Calculated properties

According to DFT-r2SCAN, ZnHgSSe (P6_3mc, hexagonal) has a mean electron effective mass of 0.07 m_e.